When gaseous VCl3(NCO) (name: trichloro(isocyanato)vanadium) is calculated with ωB97M-V without VV10//ωB97X-D3(BJ), the dipole moment is 0.31 D.